Simulation summary

1. La2Sc2Ge2C (I4/mmm): DFT-r2SCAN a 4.496 Å, c-axis length 16.02 Å, density 5.386 g/cc, avg. NN distance r$_{NN}$ 2.574 Å, average distance between C and its 4 nearest neighbours 2.248 Å
2. andalusite (Al$_{2}$SiO$_{5}$), Ga at the Si position (Ga$_{Si}$), 1 in 4: DFT-HSE06 a 7.778 Å, lattice parameter b 8.048 Å, c-axis length 5.612 Å, ⟨d⟩ from the doped site to its 4 NNs 1.815 Å, relative change in mean atomic volume 2.768 %
3. cubic Laves phase NbCo$_{2}$, Cu at the Nb position (Cu$_{Nb}$), 1 in 8: DFT-r2SCAN a 6.750 Å, ⟨d⟩ from the doped site to its 16 NNs 2.783 Å, relative change in mean atomic volume 3.445 %
4. RhCoCuAl3 (C2), Au substituting for Rh, 1 in 4: DFT-r2SCAN a 4.195 Å, lattice parameter b 12.62 Å, c-axis length 2.886 Å, ⟨d⟩ from the doped site to its 14 NNs 2.764 Å, relative change in mean atomic volume 1.762 %
5. UAgCu$_{4}$ (F-43m, No. 216), In at the Ag position (In$_{Ag}$), 25% In: DFT-PBEsol (remark: not the ground state) a 7.073 Å, ⟨d⟩ from the doped site to its 16 NNs 2.986 Å, relative change in mean atomic volume 1.690 %
6. Cu10In5B5As2S18 (P1), far pair: DFT-r2SCAN a 9.726 Å, lattice parameter b 9.756 Å, c-axis length 9.791 Å, shortest As–As distance 5.204 Å
7. Ag$_{2}$Cu$_{5}$Al$_{5}$ (P3m1, No. 156): DFT-r2SCAN a 2.779 Å, c-axis length 25.45 Å
8. L12 TiIr3 (Pm-3m), Mo substituting for Ir, 1 in 24: DFT-r2SCAN a 3.859 Å, ⟨d⟩ from the doped site to its 12 NNs 2.746 Å, relative change in mean atomic volume 0.592 %
9. Pd$_{5}$Au$_{4}$Ag$_{2}$ (P-1, No. 2), Pt at the Ag position (Pt$_{Ag}$), 1 in 6: DFT-r2SCAN a 4.910 Å, lattice parameter b 4.936 Å, c-axis length 7.486 Å, ⟨d⟩ from the doped site to its 12 NNs 2.827 Å, relative change in mean atomic volume -0.352 %
10. RhSbSe (P2$_{1}$3, No. 198), Ge at the Sb position (Ge$_{Sb}$), 1 in 16: DFT-r2SCAN a 6.210 Å, ⟨d⟩ from the doped site to its 4 NNs 2.539 Å, relative change in mean atomic volume -0.646 %
11. wolframite-type MgMoO$_{4}$, Ag at the Mo position (Ag$_{Mo}$), 1 in 4: DFT-r2SCAN a 4.660 Å, lattice parameter b 5.659 Å, c-axis length 4.985 Å, ⟨d⟩ from the doped site to its 4 NNs 1.982 Å, relative change in mean atomic volume 0.679 %
12. Ba3UAgS6 (R-3c), Zn substituting for Ag, 1 in 4: DFT-PBEsol a 12.12 Å, c-axis length 13.56 Å, ⟨d⟩ from the doped site to its 6 NNs 2.691 Å, relative change in mean atomic volume -0.465 %
13. Pd6Ge2S (P-62m), Mn substituting for Pd (4-fold site), 8.33% Mn: DFT-PBEsol a 6.729 Å, c-axis length 3.286 Å, ⟨d⟩ from the doped site to its 4 NNs 2.339 Å, relative change in mean atomic volume -0.854 %
14. CsBiN (C2/m, No. 12), As at the N position (As$_{N}$), 1 in 8: DFT-r2SCAN a 9.524 Å, lattice parameter b 5.431 Å, c-axis length 9.378 Å, average nearest-neighbor distance at the doped site 1.699 Å, relative change in mean atomic volume 2.566 %
15. Cd$_{2}$HgAsI$_{3}$ (Pm, No. 6), In at the Cd position (In$_{Cd}$) (site 2 of 2), 1 in 8: DFT-r2SCAN a 7.575 Å, lattice parameter b 4.674 Å, c-axis length 7.839 Å, ⟨d⟩ from the doped site to its 4 NNs 2.879 Å, relative change in mean atomic volume 1.728 %
16. PdIn2 (I4/mcm): DFT-r2SCAN a 6.565 Å, c-axis length 5.714 Å
17. In$_{8}$Se, film, in (100) orientation,, about 11 Å thick: DFT-PBEsol a 3.594 Å, lattice parameter b 11.28 Å, avg. NN distance r$_{NN}$ 3.107 Å, vertical height h between the lowest and highest atoms 9.194 Å
18. wurtz-stannite Cu$_{2}$CdSiS$_{4}$, Sn at the Cu position (Sn$_{Cu}$), 1 in 8: DFT-r2SCAN a 7.528 Å, lattice parameter b 6.613 Å, c-axis length 6.382 Å, ⟨d⟩ from the doped site to its 4 NNs 2.768 Å, relative change in mean atomic volume 3.917 %
19. Pd$_{5}$Au$_{2}$Ag (Pbam, No. 55), Cu at the Ag position (Cu$_{Ag}$), 1 in 4: DFT-r2SCAN a 5.633 Å, lattice parameter b 11.26 Å, c-axis length 3.947 Å, ⟨d⟩ from the doped site to its 12 NNs 2.776 Å, relative change in mean atomic volume -0.984 %
20. CuInSiTe$_{4}$ (I-4, No. 82), Cd at the In position (Cd$_{In}$), 1 in 5: DFT-r2SCAN a 6.226 Å, c-axis length 11.38 Å, ⟨d⟩ from the doped site to its 4 NNs 2.824 Å, relative change in mean atomic volume -0.442 %
21. Pt$_{2}$Sn$_{3}$ (P6$_{3}$/mmc, No. 194), Cu at the Pt position (Cu$_{Pt}$), 8.33% Cu: DFT-r2SCAN a 4.372 Å, c-axis length 13.00 Å, ⟨d⟩ from the doped site to its 8 NNs 2.760 Å, relative change in mean atomic volume -0.318 %
22. HfTi$_{2}$Te$_{6}$, Bi at the Ti position (Bi$_{Ti}$) in a sheet, 1 in 8: DFT-r2SCAN a 6.798 Å, vertical height h between the lowest and highest atoms 3.555 Å, ⟨d⟩ from the doped site to its 6 NNs 3.070 Å, relative change in area per atom 2.558 %
23. CaMnCl4 (P2/m): r2SCAN+rVV10 a 5.805 Å, lattice parameter b 3.851 Å, c-axis length 6.696 Å, density 2.627 g/cc, avg. NN distance r$_{NN}$ 2.577 Å, cell angle beta (conventional cell) 90.32 °
24. cubic CdSe (F-43m, No. 216): DFT-r2SCAN a 6.134 Å [measured: a = 6.052 Å (cubic)]
25. Ba$_{3}$SrNb$_{2}$O$_{9}$ (P-3m1, No. 164), Cr at the Nb position (Cr$_{Nb}$), 1 in 4: DFT-HSE06 a 5.888 Å, c-axis length 7.651 Å, ⟨d⟩ from the doped site to its 3 NNs 1.724 Å, relative change in mean atomic volume -2.062 %
26. Sc5InGaN7 (R3m), Ti substituting for Sc (site 3 of 5), 6.67% Ti: DFT-r2SCAN a 3.172 Å, c-axis length 54.13 Å, ⟨d⟩ from the doped site to its 6 NNs 2.165 Å, relative change in mean atomic volume -1.043 %
27. BaPdZn2 (Cmcm): DFT-r2SCAN a 4.202 Å, lattice parameter b 11.59 Å, c-axis length 7.692 Å
28. Na$_{3}$POS$_{3}$ (Cmc2$_{1}$, No. 36), Se at the S position (Se$_{S}$) (5-fold site), 8.33% Se: DFT-HSE06 a 9.584 Å, lattice parameter b 11.72 Å, c-axis length 5.939 Å, average nearest-neighbor distance at the doped site 2.230 Å, relative change in mean atomic volume 1.276 %
29. NbIr (P4/mmm), Cd substituting for Ir, 1 in 16: DFT-r2SCAN a 2.865 Å, c-axis length 3.897 Å, ⟨d⟩ from the doped site to its 12 NNs 2.899 Å, relative change in mean atomic volume 0.972 %
30. NiBiF$_{5}$ (C2/c, No. 15), Pb at the Bi position (Pb$_{Bi}$), 1 in 4: DFT-r2SCAN (remark: not the ground state) a 9.141 Å, lattice parameter b 6.629 Å, c-axis length 7.720 Å, ⟨d⟩ from the doped site to its 7 NNs 2.426 Å, relative change in mean atomic volume -0.313 %
31. Sr11Ca (P4/mmm): DFT-r2SCAN a 6.069 Å, c-axis length 18.09 Å
32. Mg$_{3}$VRh$_{4}$ (P4/mmm, No. 123): DFT-r2SCAN a 3.053 Å, c-axis length 12.37 Å, density 7.712 g/cc, avg. NN distance r$_{NN}$ 2.617 Å, shortest nearest-neighbor distance 2.582 Å